DFT results

## triclinic C21H24O11 [P1]
r²SCAN+rVV10 shifted to the HSE06 gap results
refractive index n (λ → ∞): 1.62
ε∞: 2.63
optical constant n at 589 nm: 1.65
Δn(λ → ∞): 0.167
refractive-index anisotropy at 589 nm: 0.200
Abbe number: 29

## cubic Br6H8P2Re [Fm-3m]
r²SCAN+rVV10 shifted to the HSE06 gap results
refractive index n (λ → ∞): 1.98
ε∞: 3.92
optical constant n at 589 nm: 2.06
Abbe number: 15
E_onset (direct absorption, α = 1/μm): 3.08 eV
computed onset–gap separation (E_onset − E_gap): 0.25 eV

## Na3TlPa2Te6 [C2/m]
r²SCAN+rVV10 shifted to the HSE06 gap results
refractive index n (λ → ∞): 2.68
ε∞: 7.17
optical constant n at 589 nm: 2.99
Δn(λ → ∞): 0.270
refractive-index anisotropy at 589 nm: 0.452
E_onset (direct absorption, α = 1/μm): 1.61 eV

## monoclinic Br7GaSe [Pc]
r²SCAN+rVV10 shifted to the HSE06 gap results
refractive index n (λ → ∞): 2.15
ε∞: 4.61
optical constant n at 589 nm: 2.32
Δn(λ → ∞): 0.112
refractive-index anisotropy at 589 nm: 0.139
Abbe number: 7.5

## monoclinic Cs2O12W3Zr [C2]
r²SCAN shifted to the HSE06 gap results
refractive index n (λ → ∞): 2.04
ε∞: 4.17
optical constant n at 589 nm: 2.10
Δn(λ → ∞): 0.096
refractive-index anisotropy at 589 nm: 0.109
Abbe number: 24

## trigonal As2CsPb2Rb [P3m1]
r²SCAN+rVV10 shifted to the HSE06 gap results
refractive index n (λ → ∞): 3.27
ε∞: 10.7
optical constant n at 589 nm: 3.62
Δn(λ → ∞): 0.442
refractive-index anisotropy at 589 nm: 1.057
E_onset (direct absorption, α = 1/μm): 0.87 eV

## triclinic C15H9Br3N2O2 [P1]
r²SCAN+rVV10 shifted to the HSE06 gap results
refractive index n (λ → ∞): 1.84
ε∞: 3.38
optical constant n at 589 nm: 1.90
Δn(λ → ∞): 0.227
refractive-index anisotropy at 589 nm: 0.258
Abbe number: 19

## rhombohedral CoCsH6K2 [R-3]
r²SCAN shifted to the HSE06 gap results
refractive index n (λ → ∞): 1.76
ε∞: 3.09
optical constant n at 589 nm: 1.79
Δn(λ → ∞): 0.008
refractive-index anisotropy at 589 nm: 0.010
Abbe number: 29

## tetragonal HfN2Zn [I4_1/amd]
r²SCAN shifted to the HSE06 gap results
refractive index n (λ → ∞): 2.77
ε∞: 7.69
optical constant n at 589 nm: 2.93
Δn(λ → ∞): 0.050
refractive-index anisotropy at 589 nm: 0.048
E_onset (direct absorption, α = 1/μm): 2.97 eV

## KNaCdO2 [C2/m]
r²SCAN shifted to the HSE06 gap results
refractive index n (λ → ∞): 1.84
ε∞: 3.40
optical constant n at 589 nm: 2.00
Δn(λ → ∞): 0.141
refractive-index anisotropy at 589 nm: 0.283
E_onset (direct absorption, α = 1/μm): 2.23 eV

## YTeAt [Pmmn]
r²SCAN+rVV10 shifted to the HSE06 gap results
refractive index n (λ → ∞): 2.54
ε∞: 6.46
optical constant n at 589 nm: 2.85
Δn(λ → ∞): 0.165
refractive-index anisotropy at 589 nm: 0.335
E_onset (direct absorption, α = 1/μm): 2.69 eV

## triclinic C14H20O3 [P-1]
r²SCAN+rVV10 shifted to the HSE06 gap results
refractive index n (λ → ∞): 1.63
ε∞: 2.66
optical constant n at 589 nm: 1.65
Δn(λ → ∞): 0.063
refractive-index anisotropy at 589 nm: 0.070
Abbe number: 59

## triclinic C15H14N3O2Pd [P-1]
r²SCAN+rVV10 shifted to the HSE06 gap results
refractive index n (λ → ∞): 1.96
ε∞: 3.86
optical constant n at 589 nm: 2.13
Δn(λ → ∞): 0.570
refractive-index anisotropy at 589 nm: 0.853
E_onset (direct absorption, α = 1/μm): 2.59 eV

## rhombohedral Br6GeHgK2 [R3]
r²SCAN+rVV10 shifted to the HSE06 gap results
refractive index n (λ → ∞): 2.30
ε∞: 5.27
optical constant n at 589 nm: 4.09
Δn(λ → ∞): 0.026
refractive-index anisotropy at 589 nm: 0.426
E_onset (direct absorption, α = 1/μm): 2.11 eV

## trigonal Cl6CsHoMg [P312]
r²SCAN+rVV10 shifted to the HSE06 gap results
refractive index n (λ → ∞): 1.62
ε∞: 2.62
optical constant n at 589 nm: 1.64
Δn(λ → ∞): 0.004
refractive-index anisotropy at 589 nm: 0.005
Abbe number: 45

## triclinic C28H32CdN2O4P2S4 [P-1]
r²SCAN+rVV10 shifted to the HSE06 gap results
refractive index n (λ → ∞): 1.81
ε∞: 3.28
optical constant n at 589 nm: 1.87
Δn(λ → ∞): 0.206
refractive-index anisotropy at 589 nm: 0.242
Abbe number: 19